DFT results

HSE06 (partly with r2SCAN force constants) + T-matrix and Boltzmann transport gives substitutional Cd on the Ga site (Cd_Ga) in hexagonal gallium nitride (charge -1, no free-carrier scattering, 1e20 defects/cm³, averaged over directions) (remark: the same calculation in r2SCAN missed its lab check on dopants that give free carriers; the defect's scattering is probably a little low) a lattice thermal conductivity at 300 K (with only the defect's force-constant change) of 156 W/(m K). scalar-relativistic r2SCAN gives the isolated neutral In–La diatomic system (lowest electronic state found, head-on collision, by centre-of-mass energy) (remark: not checked against measurements) a distance of closest approach (at 300 eV) of 0.997 Å, a distance of closest approach (at 1000 eV) of 0.735 Å and a distance of closest approach (at 3000 eV) of 0.531 Å. ωB97M-V//ωB97X-D3(BJ) gives the gas-phase DI channel e⁻ + CoOI → 2e⁻ + CoO⁺ + I (remark: not checked against measurements) a thermochemical threshold energy at 0 K of 11.33 eV. rev-vdW-DF2 predicts that AlF adsorbed on Al-terminated γ-TiAl(110) has a shortest bond from adsorbate Al to surface Ti of 2.54 Å, a shortest bond from adsorbate Al to surface Al of 2.84 Å and a Al-F bond length within the adsorbate of 1.67 Å. r²SCAN predicts that H at an interstitial site adjacent to substitutional Si on the Hf site (H_i–Si_Hf) in ordered Hf0.5Zr0.5O2 in Pc, monoclinic (polar orthorhombic phase, Hf and Zr in alternate (001) planes, charge -1, C1 symmetry, local vibrational mode: the 6th highest of 6, mainly a stretch of O-Si) (remark: its lab check passed, but had no case like this) has an isotope shift of the harmonic wavenumber (³⁰Si in place of ²⁸Si at the defect's Si) of -8.9 cm-1 and an isotope shift of the harmonic wavenumber (¹⁸O in place of ¹⁶O at an O 1.66 Å from the defect's Si) of -25.4 cm-1. LC-ωPBE-D3(BJ)/SMD//B3LYP-D4 with no outer waters predicts that the aqueous conversion of [Ru(HO2)2(H2O)4]²⁺ (octahedral, singlet, ligand bound by 2 O, protonated at O ×2) to [Ru(HO2)2(H2O)4]²⁺ (octahedral, triplet, ligand bound by 2 O, protonated at O ×2) (ligand, in any protonation state: peroxide) (remark: not checked against measurements) has a standard Gibbs energy change at 25 °C of 5.8 kJ/mol. ωB97M-V//ωB97X-D3(BJ) gives gaseous MoCpCl(CO)3 (name: tricarbonylchloro(cyclopentadienyl)molybdenum) (remark: not checked against measurements) a vertical ionization energy of 7.90 eV, an adiabatic ionization energy of 7.34 eV, a vertical electron affinity of 0.56 eV, an adiabatic electron affinity of 1.47 eV and an anion vertical detachment energy of 2.19 eV. PBE0-D3(BJ)//ωB97X-D3(BJ) gives gaseous BMe (name: methylboron) a vertical ionization energy of 8.60 eV and an adiabatic ionization energy of 8.53 eV. r2SCAN ΔSCF predicts that a substitutional S atom (S_Si) in diamond cubic silicon in Fd-3m, cubic (charge +2, atom: S with 4 Si at 2.43 Å, part of the defect) (remark: such values missed their lab check, which had only other elements; one k-point can split like atoms by about 0.3 eV) has an initial-state part of the S 2p shift (relative to S on Si's site at charge 0) of 1.31 eV. B3LYP-D4/C-PCM with no outer waters gives [ZrF2(OH)3(H2O)]⁻ dissolved in water (octahedral, singlet) a highest harmonic wavenumber of 3847 cm-1. a collision-limit estimate on PBE0-D3(BJ) predicts that the gas-phase reaction [InCl2(NMe2)]2 → 2 InCl2(NMe2) (remark: not checked against measurements) has a log10 of an upper bound on the high-pressure rate constant in s⁻¹ (200 °C) of -5.9, a log10 of an upper bound on the high-pressure rate constant in s⁻¹ (300 °C) of -1.3 and a log10 of an upper bound on the high-pressure rate constant in s⁻¹ (400 °C) of 1.8. ωB97M-V/C-PCM//B3LYP-D4 gives the aqueous reaction H2O2 + H16Si10 (SMILES [SiH2]1[SiH]2[SiH2][SiH]3[SiH2][SiH]1[SiH2][SiH]([SiH2]2)[SiH2]3) → H2O + H16OSi10 (SMILES O[SiH]1[SiH]2[SiH2][SiH]3[SiH2][SiH]([SiH2]2)[SiH2][SiH]1[SiH2]3) (undissociated molecules at 1 mol/L in pure water, no explicit solvent) (remark: checked against only a few measurements) a Gibbs energy of reaction at 25 °C of -399.1 kJ/mol. r2SCAN+rVV10//rev-vdW-DF2 gives the reaction Ru(C2H5)Cp(CO)2* → Ru(C2H5)Cp(CO)* + CO* on Ru(0001) (remark: the same calculation in rev-vdW-DF2 missed its lab check) an activation barrier from the adsorbed reactant of 0.14 eV and an energy of the transition state relative to the gas-phase reactant of -3.17 eV. transition-state theory on r2SCAN-D4//PBE0-D3(BJ) gives the gas-phase reaction NiI2 + H2 → NiHI + HI (remark: not checked against measurements; the saddle lies below the separated products; oxidative addition wasn't searched) a log10 of the rate per molecule in s⁻¹ under 100 Pa of the co-reactant (200 °C) of -9.7, a log10 of the rate per molecule in s⁻¹ under 100 Pa of the co-reactant (300 °C) of -6.4 and a log10 of the rate per molecule in s⁻¹ under 100 Pa of the co-reactant (400 °C) of -4.1. ωB97M-V//ωB97X-D3(BJ) gives the gas-phase dissociation MgHEt → MgEt + H (remark: not checked against measurements) a bond dissociation energy at 0 K of 3.00 eV. r2SCAN with HSE06 band edges gives substitutional P on the O site (P_O) in dysprosium oxide in Ia-3, cubic (with chemical potentials relative to the elements of 0 eV for P and 0 eV for O) (remark: an unsure finite-size correction; the guest's 4f shell is frozen; not checked against measurements) a formation energy with Fermi level at valence band top (charge +5) of -5.55 eV and a formation energy with Fermi level at valence band top (charge +4) of -2.80 eV. r2SCAN+rVV10 gives dimethylaluminium chloride adsorbed on adsorbate-free Cu(110) (coverage 0.93 per nm², intact) (remark: this method missed its lab check) an adsorption energy (against half a free [AlMe2Cl]2 molecule) of -1.31 eV. B2GP-PLYP-D3(BJ)//ωB97X-D3(BJ) gives the dissociative (e,2e) ionization of gas-phase SnF4(AsH3) to AsH3⁺ and neutral SnF4 (remark: not checked against measurements) a thermochemical threshold energy at 0 K of 10.16 eV. r2SCAN + one-dimensional multiphonon theory with HSE06 coupling predicts that H at an interstitial site (H_i) in 4H-silicon carbide in P6_3mc, hexagonal (net spin 0 μB at charge +1 and 1 μB at charge 0) (remark: a lower electronic state was found; one charge is never the lowest (negative U); one vibration describes it poorly; such values missed their lab check badly, and real capture can be far faster) has a direct multiphonon capture cross-section at 300 K (hole capture at charge 0) of 6.3e-17 cm². HSE06-D3//r2SCAN+rVV10 gives Sn(NMe2)4 adsorbed on β-Si3N4(0001) with 6.0 NH2 and 6.0 NH per nm² (coverage 0.67 per nm², intact) (remark: not checked against measurements) an adsorption energy (negative if bound) of -0.96 eV. HISS gives N-decorated O vacancy near the interface of amorphous Al2O3 on amorphous InGaZn4O7 (1.9 Å into the amorphous Al2O3 from interface 1) (remark: one site in one model; a metastable level in HSE06; the same calculation in HSE06 missed its lab check) a transition level above valence band of amorphous InGaZn4O7 (+1/0) of 2.15 eV. scalar-relativistic r2SCAN predicts that the isolated neutral O–Tl diatomic system (lowest electronic state found, positive if the Tl end is positive) has a dipole moment (1.8 Å apart) of 3.44 D. LAK + Boltzmann transport with a constant mean free path gives AlB2-type vanadium diboride in P6/mmm, hexagonal (r2SCAN structure) (remark: the same calculation in r2SCAN missed its lab check) an ordinary weak-field Hall coefficient at 295 K (negative if electron-like) (field along a) of -0.273 ×10⁻¹⁰ m³/C, an ordinary weak-field Hall coefficient at 295 K (negative if electron-like) (field along c) of -0.196 ×10⁻¹⁰ m³/C and an ordinary weak-field Hall coefficient at 295 K (negative if electron-like) (averaged over directions) of -0.248 ×10⁻¹⁰ m³/C. HSE06 on r2SCAN+rVV10 geometries predicts that polar orthorhombic (Pca21) Hf0.5Zr0.5O2 with Si on 6.25% of the cation sites ((111) film at 0% biaxial strain, one quasi-random Hf15Zr15Si2O64 cell, uniform polarization reversal through the tetragonal structure) (remark: the tetragonal structure is distorted) has a theoretical band gap (at the transition state) of 5.73 eV. PBEsol at r2SCAN's lattice predicts that substitutional N on the O site adjacent to substitutional N on the O site (N_O–N_O) in cuprite cuprous oxide (charge -1, D2d symmetry, local vibrational mode: the 2nd highest of 3, 2-fold degenerate) (remark: its lab check passed, but had no case like this) has a harmonic wavenumber of 698 cm-1. HSE06-D3(BJ)//r2SCAN+rVV10 with a CCSD(T) cluster correction predicts that the etch step (*O)2Si(OH)2 + H2O(g) + H2O(g) → (*O)Si(OH)3 + *OH + H2O(g) (H2O breaking the Si-O back bond, with a second H2O as the proton's relay; once the site has reacted with 1 H2O) on amorphous SiO2 with a surface OH density of 4.1 nm⁻² (at the Si that starts bonded to O at 1.62, O at 1.63, O at 1.63 and O at 1.64 Å, whose 1.63 Å bond breaks, 1.45 nm² cell) (remark: not checked against measurements; one patch of a glass that a learned potential made; one site of one small amorphous model; the surface is metastable, as it has a lower form) has a co-adsorption energy of both molecules before reaction (negative if bound) of -1.28 eV, a reaction energy (from the separated reactants to the separated products) of -0.35 eV, a reaction energy (from the separated reactants to the adsorbed products, before desorption) of -0.84 eV and a desorption energy of the gaseous product of 0.50 eV. a collision-limit estimate on r2SCAN-D4//PBE0-D3(BJ) gives the gas-phase reaction Fe(CO)4(PMe3) → Fe(CO)3(PMe3) + CO (remark: not checked against measurements; a ground state's spin is unsure) a log10 of an upper bound on the high-pressure rate constant in s⁻¹ (200 °C) of -2.9, a log10 of an upper bound on the high-pressure rate constant in s⁻¹ (300 °C) of 1.1 and a log10 of an upper bound on the high-pressure rate constant in s⁻¹ (400 °C) of 3.9. HISS predicts that N on O's site in amorphous InGaZnO4 (at an O site originally bonded to Ga at 1.91 Å, In at 2.14 Å, In at 2.26 Å, In at 2.33 Å, Fermi level at the conduction band minimum, against ½N2 and ½O2) (remark: a learned potential made the glass; not checked against measurements, and a related check on crystals missed; one site in one model) has a formation energy (charge +1) of 6.97 eV and a formation energy (charge -1) of 3.81 eV. ωB97M-V//ωB97X-D3(BJ) predicts that the reaction SiF2Cl2⁺(g) → SiF2Cl(g) + Cl⁺(g) (remark: not checked against measurements) has a dissociation energy at 0 K of 6.04 eV. r²SCAN gives a free-standing (100) slab, 0.42 nm thick, of titanium nitride in Fm-3m, cubic (2 atomic layers, 300 K, current along [011]) (remark: not checked against measurements) a ballistic conductance per width of 7.76 G₀/nm, a ballistic conductance per cross-sectional area of 1.42 ×10¹⁵ S/m², a ratio to the bulk's ballistic conductance per area of 1.13 and a ratio to the bulk's conductivity (at the same constant relaxation time) of 0.963. rev-vdW-DF2 predicts that MoO2(acac)2 adsorbed on Mo(110) precovered with 9.1 H per nm² (1.75 nm² cell, acac: acetylacetonate) has a shortest bond from adsorbate Mo to surface Mo of 2.76 Å, a shortest bond from adsorbate C to surface Mo of 2.35 Å, a shortest bond from adsorbate O to surface Mo of 2.02 Å, a longest C-C bond length within the adsorbate of 1.53 Å, a longest Mo-O bond length within the adsorbate of 2.22 Å and a longest C-O bond length within the adsorbate of 1.40 Å. PBEsol (partly with r2SCAN force constants) + T-matrix and Boltzmann transport predicts that B on As's site in zinc-blende InAs in F-43m (charge -2, no free-carrier scattering, 1e20 defects/cm³) (remark: the same calculation in r2SCAN missed its lab check on dopants that give free carriers; the host's gap nearly or wholly closes in this functional) has a mean phonon-defect scattering rate from the mass change alone (0.5 THz) of 0.022 ns⁻¹, a mean phonon-defect scattering rate from the mass change alone (1 THz) of 0.52 ns⁻¹, a mean phonon-defect scattering rate from the mass change alone (1.5 THz) of 7.4 ns⁻¹ and a mean phonon-defect scattering rate from the mass change alone (2 THz) of 9.9 ns⁻¹.